DFT results

Task: estimate the rev-vdW-DF2 result for a scandium dopant on a hafnium site (ScHf) in HfTe₅ (Cmcm) (1 in 6) (remark: doubtful).
Answer: substitution energy -0.39 eV

Task: estimate the rSCAN result for a rhodium dopant on a tin site (RhSn) in cassiterite (SnO₂) (1 in 16) (remark: doubtful: it includes the strain energy of another functional's geometry).
Answer: substitution energy 3.64 eV

Task: estimate the HSE06 result for a palladium dopant on a platinum site (PdPt) (site 2 of 2) in Pt₂IrLa₃ (C2/m) (1 in 12) (remark: doubtful: it includes the strain energy of another functional's geometry).
Answer: substitution energy 0.65 eV

Q: What does PBEsol give for a cadmium dopant on an aluminum site (CdAl) (next to 2 Co, 2 Ni and 4 Pt) in Al₆Ni₂Pt₃Co (C2/m) (1 in 12) (remark: not the ground state)?
A: The substitution energy is 1.50 eV.

Task: estimate the r²SCAN result for a silver dopant on a chromium site (AgCr) in MoSi2-type AlCr₂ (1 in 18).
Answer: substitution energy 1.37 eV

Task: estimate the HSE06 result for Ge substituting for Sb in Y3Cu3Sb4 (I-43d) (1 in 16).
Answer: substitution energy 1.14 eV

Q: What does optB86b-vdW give for a titanium dopant on a cobalt site (TiCo) in B20 CoSi (1 in 16) (remark: doubtful: it includes the strain energy of another functional's geometry)?
A: The substitution energy is 1.68 eV.

Q: What does PET-OMat-S (machine-learned potential) give for C substituting for N (next to 1 In, 2 Sc and 3 Y) in Y3Sc3In2N8 (P2/m) (1 in 16)?
A: The substitution energy is 3.41 eV.

Task: estimate the PET-MAD-S 1.6 (machine-learned potential) result for a lanthanum dopant on a barium site (LaBa) in Cu₆Ba₂P₃ (P6̄2m) (1 in 6).
Answer: substitution energy -0.12 eV

Q: What does rev-vdW-DF2 give for an antimony dopant on a selenium site (SbSe) (next to 4 Hg) in ordered Mg₀.₂₅Hg₀.₇₅Se₀.₅Te₀.₅ (Pmm2) (1 in 8) (remark: doubtful: it includes the strain energy of another functional's geometry)?
A: The substitution energy is 1.14 eV.

Task: estimate the TM result for Se substituting for Sb in In2Ga2P3Sb (Pm) (1 in 4) (remark: doubtful: it includes the strain energy of another functional's geometry).
Answer: substitution energy -1.25 eV

Q: What does r²SCAN+rVV10 give for an antimony dopant on a germanium site (SbGe) (site 2 of 2) in ordered CoGe₀.₅Si₀.₅ (R3) (1 in 8) (remark: doubtful: it includes the strain energy of another functional's geometry)?
A: The substitution energy is 1.52 eV.

Q: What does PBEsol give for a lead dopant on an indium site (PbIn) in ordered In₀.₂₅Ga₀.₇₅P₀.₇₅Sb₀.₂₅ (Pm) (1 in 4) (remark: doubtful)?
A: The substitution energy is 1.26 eV.

Task: estimate the r²SCAN result for a germanium dopant on an arsenic site (GeAs) (site 1 of 2) in Ga₃In₃P₄As₂ (P1) (1 in 6).
Answer: substitution energy 1.56 eV

Q: What does r²SCAN-L give for a phosphorus dopant on a sulfur site (P_S) (3-fold site) in Ag₂V₃SbS₆ (P31m) (1 in 18) (remark: doubtful: it includes the strain energy of another functional's geometry)?
A: The substitution energy is 1.32 eV.

Q: What does HSE06 give for a zinc dopant on an indium site (ZnIn) in AlGaInN₃ (Cc) (1 in 6) (remark: doubtful: it includes the strain energy of another functional's geometry)?
A: The substitution energy is 2.11 eV.

Q: What does PBEsol give for a selenium dopant on an antimony site (SeSb) in famatinite Cu₃SbS₄ (I4̄2m) (1 in 4)?
A: The substitution energy is 1.33 eV.

Task: estimate the r²SCAN result for a lanthanum dopant on an yttrium site (LaY) in Pd₃YMg₂ (P4/mmm) (1 in 4).
Answer: substitution energy 0.63 eV

Task: estimate the SOGGA result for a tin dopant on an aluminum site (SnAl) in AlCu₃Ni₄ (Pmm2) (1 in 4).
Answer: substitution energy 1.40 eV

Q: What does PBEsol give for an iodine dopant on a tellurium site (ITe) (4-fold site) in Pd₃Te₄ (C2/m) (1 in 16)?
A: The substitution energy is 0.21 eV.

Task: estimate the optPBE-vdW result for B substituting for Si (site 4 of 6) in Si6Ge5Sn (Pm) (1 in 24) (remark: doubtful: it includes the strain energy of another functional's geometry).
Answer: substitution energy 0.76 eV

Task: estimate the PBEsol result for a nickel dopant on a platinum site (NiPt) in PtScRa₂O₆ (Fm3̄m) (1 in 4) (remark: doubtful: the cells may be in different spin or electronic states, so their differences needn't come from the stated change).
Answer: substitution energy 1.08 eV

Q: What does r²SCAN+rVV10 give for As substituting for S (site 3 of 3) in Pb6S5Se (Pmmm) (1 in 10)?
A: The substitution energy is 1.91 eV.

Q: What does r²SCAN give for O substituting for N (site 2 of 6) in TaW4MoN6 (P3m1) (1 in 24)?
A: The substitution energy is -1.72 eV.

Task: estimate the HSE06+D3(BJ) result for an antimony dopant on a zirconium site (SbZr) in CdI2-type ZrTe₂ (1 in 9) (remark: doubtful: it includes the strain energy of another functional's geometry).
Answer: substitution energy 3.41 eV

Q: What does PBEsol give for a fluorine dopant on an oxygen site (FO) (site 1 of 2) in trirutile-type Bi₂MgO₆ (1 in 24)?
A: The substitution energy is -1.90 eV.

Q: What does MACE-MPA-0 (machine-learned potential) give for a lithium dopant on an iron site (LiFe) (site 1 of 3) in GaFe (R3̄m) (1 in 13)?
A: The substitution energy is 0.21 eV.

Q: What does r²SCAN give for Sn substituting for Al (site 1 of 2) in TiNbAl2 (I-4m2) (1 in 18)?
A: The substitution energy is 0.40 eV.

Q: What does r²SCAN+D3(BJ) give for a nitrogen dopant on a sulfur site (NS) (site 3 of 3) in Ca₆S₅ (C2/m) (1 in 15)?
A: The substitution energy is 3.01 eV.

Task: estimate the PBEsol result for a silver dopant on a copper site (AgCu) in HCuOF (P2₁/c) (1 in 8).
Answer: substitution energy 1.21 eV

Task: estimate the LDA result for Cl substituting for Se (3-fold site) in As2SSe2 (C2/m) (1 in 12) (remark: doubtful: it includes the strain energy of another functional's geometry).
Answer: substitution energy -0.30 eV

Task: estimate the BEEF-vdW result for a nickel dopant on a cobalt site (NiCo) (site 1 of 3) in Al₆Co₅Ru (C2/m) (1 in 15) (remark: doubtful: it includes the strain energy of another functional's geometry).
Answer: substitution energy -0.08 eV